DFT results

Within r²SCAN+rVV10//rev-vdW-DF2, HfCl4(s) → HfCl4(g) (one-dimensional polymer, space group P2/c, primitive-cell Z = 2) (remark: the same calculation in rev-vdW-DF2 missed its lab check on differences between like compounds) is found to have a sublimation energy excluding zero-point and thermal contributions of 108.9 kJ/mol and an enthalpy of sublimation at 298 K of 104.0 kJ/mol. Within rev-vdW-DF2, solid Ba(C5Me5)2(C4H13N3) (C4H13N3 has SMILES NCCNCCN) (molecular crystal, SG C2/c, 4 f.u./primitive cell, disordered structure treated as ordered) (remark: this method missed its lab check on differences between like compounds; this functional's sublimation energies depend on the pseudopotentials) is found to have a sublimation energy excluding zero-point and thermal contributions of 174.1 kJ/mol, a Δ_subH at 298 K (approximated by static Δ_subE − 2RT) of 169.1 kJ/mol, a crystal dissociation energy into unrelaxed monomers of 195.6 kJ/mol and a ΔE_intra (crystal conformation → relaxed gas-phase conformation) of -21.5 kJ/mol. solid Nb(C5H4tBu)2Cl2 (molecules packed in space group P212121, Z(primitive) = 4) was studied in r²SCAN-D4//rev-vdW-DF2 (remark: the same calculation in rev-vdW-DF2 missed its lab check on differences between like compounds), where its sublimation energy excluding zero-point and thermal contributions equals 138.9 kJ/mol, its Δ_subH at 298 K (approximated by static Δ_subE − 2RT) equals 133.9 kJ/mol and its D4 contribution to ΔE_sub (static) equals 74.8 kJ/mol. Within rev-vdW-DF2, solid W(C9H14Si)(CO)3 (C9H14Si has SMILES C[Si](C)(C)c1ccccc1) (molecular solid in P-1, primitive cell of 2 formula units, assumed to pack like the corresponding molybdenum compound) (remark: this method missed its lab check on differences between like compounds; this functional's sublimation energies depend on the pseudopotentials) is found to have a sublimation energy excluding zero-point and thermal contributions of 120.0 kJ/mol, a Δ_subH at 298 K (approximated by static Δ_subE − 2RT) of 115.0 kJ/mol, a crystal dissociation energy into unrelaxed monomers of 127.2 kJ/mol and a ΔE_intra (crystal conformation → relaxed gas-phase conformation) of -7.3 kJ/mol. Within PBE0-D4//rev-vdW-DF2, the sublimation Al2(OSiMe3)2Cl4(s) → Al2(OSiMe3)2Cl4(g) (molecular crystal, space group P21/c, 2 formula units per primitive cell) (remark: the same calculation in rev-vdW-DF2 missed its lab check on differences between like compounds) is found to have a sublimation energy excluding zero-point and thermal contributions of 106.3 kJ/mol, an enthalpy of sublimation at 298 K of 101.6 kJ/mol and a D4 contribution to ΔE_sub (static) of 109.3 kJ/mol. solid Ba(C2H12B2N)2(dme) (C2H12B2N has SMILES [BH3-][N+]([BH3-])(C)C) (molecules joined by long bonds, space group P21/c, 4 formula units per primitive cell) was studied in r²SCAN+rVV10//rev-vdW-DF2 (remark: the same calculation in rev-vdW-DF2 missed its lab check on differences between like compounds), where its sublimation energy excluding zero-point and thermal contributions equals 192.3 kJ/mol and its Δ_subH at 298 K (approximated by static Δ_subE − 2RT) equals 187.3 kJ/mol. the sublimation 1/2 Al2(C12H27O4Si)2(Me)4(s) → AlC14H33O4Si(g) (C12H27O4Si has SMILES CC(C)(C)O[Si]([O-])(OC(C)(C)C)OC(C)(C)C) (molecular crystal, space group Pnn2, 2 formula units per primitive cell) was studied in r²SCAN+rVV10//rev-vdW-DF2 (remark: the same calculation in rev-vdW-DF2 missed its lab check on differences between like compounds), where its sublimation energy excluding zero-point and thermal contributions equals 166.4 kJ/mol and its Δ_subH at 298 K (approximated by static Δ_subE − 2RT) equals 161.4 kJ/mol. Within PBE0-D4//rev-vdW-DF2, Zr(C5H5)2Cl2 as a crystalline solid (molecular solid, space group: P-1, formula units per primitive cell: 4) (remark: the same calculation in rev-vdW-DF2 missed its lab check on differences between like compounds) is found to have a sublimation energy excluding zero-point and thermal contributions of 101.3 kJ/mol, an enthalpy of sublimation at 298 K of 96.0 kJ/mol and a D4 contribution to ΔE_sub (static) of 87.9 kJ/mol.